DFT results

CoNiCu (P4/nmm); DFT (LDA) (remark: doubtful: it includes the strain energy of another functional's geometry); formation energy from the elements: 0.03 eV per atom